First-principles data

Within HSE06, bismuth at a substitutional site adjacent to phosphorus at a substitutional site in diamond-cubic Ge (Fd-3m, No. 227) (charge-state-specific ground-state geometry) (remark: the pair may not be bound) is found to have a ΔE_form at ε_vol = -1.5% (hydrostatic), q = +2, E_F at VBM of 102 meV, a ΔE_form at ε_vol = +1.5% (hydrostatic), q = +2, E_F at VBM of -98 meV, a change in defect formation energy at -2% biaxial strain in the (001) plane, most favorable orientation, charge state +2, Fermi level at the VBM of 372 meV, a change in defect formation energy at +2% biaxial strain in the (001) plane, most favorable orientation, charge state +2, Fermi level at the VBM of 178 meV, a formation energy at -1% strain under [110] uniaxial stress relative to the unstrained crystal, charge state +2, energetically most favourable orientation, Fermi level at the valence band maximum of 178 meV and a formation energy at +1% strain under [110] uniaxial stress relative to the unstrained crystal, charge state +2, energetically most favourable orientation, Fermi level at the valence band maximum of 44 meV.
Within HSE06, carbon at a substitutional site adjacent to interstitial cobalt in diamond cubic Si (Fd-3m, No. 227) (charge-state-specific ground-state geometry) (remark: the pair may not be bound) is found to have a ΔE_form at ε_vol = -1.5% (hydrostatic), q = +1, E_F at VBM of -180 meV, a ΔE_form at ε_vol = +1.5% (hydrostatic), q = +1, E_F at VBM of 174 meV, a change in defect formation energy at -2% biaxial strain in the (001) plane, most favorable orientation, charge state +1, Fermi level at the VBM of -233 meV, a change in defect formation energy at +2% biaxial strain in the (001) plane, most favorable orientation, charge state +1, Fermi level at the VBM of 447 meV, a formation energy at -1% strain under [110] uniaxial stress relative to the unstrained crystal, charge state +1, energetically most favourable orientation, Fermi level at the valence band maximum of -2 meV and a formation energy at +1% strain under [110] uniaxial stress relative to the unstrained crystal, charge state +1, energetically most favourable orientation, Fermi level at the valence band maximum of 106 meV.